r2SCAN+rVV10 predicts that CdAl$_{4}$P$_{4}$Se in Cm has a volume of 22 Å³ per atom.